formula; symmetry; functional; remark; formation energy [eV atom⁻¹]; lab value
monoclinic Mg4SSe3; Cm; PBEsol; -; -1.26; -
AlB2-type scandium diboride; -; r2SCAN; -; -0.92; formation enthalpy = -63.3 kcal/mol, or -0.915 eV/atom (298 K)
tetragonal Ru2YLaSi2; P4mm; rev-vdW-DF2; -; -0.74; -
Mg3VRh4; R-3m; PET-MAD-S 1.6 (machine-learned potential); -; -0.57; -
rhombohedral NbNaS3; R-3; vdW-DF-cx; -; -1.16; -
cubic HfSe; F-43m; SevenNet-l3i5 (machine-learned potential); -; -0.40; -
monoclinic Ga3InSb4; Cm; HSE06; -; -0.23; -
rhombohedral Cu4CaSb2; R-3m; r2SCAN; -; -0.28; -
trigonal WNb5C3; P3m1; HSE06; -; -0.57; -
triclinic GaAlNa2S3Te; P1; r2SCAN+D3(BJ); doubtful: it includes the strain energy of another functional's geometry; -1.18; -
monoclinic ReSnS4; Cm; LDA; -; -0.37; -
monoclinic Al3InP2SbAs; Cm; PBEsol; -; -0.32; -
trigonal Al2P; P-3m1; PET-OMat-S (machine-learned potential); -; 0.10; -
Ca4Te3O; Pm-3m; r2SCAN; -; -1.82; -
trigonal Ir2MoSi2; P-3m1; OFR2; -; -0.31; -
YNb2B6; P6/mmm; HSE06; doubtful: it includes the strain energy of another functional's geometry; -0.78; -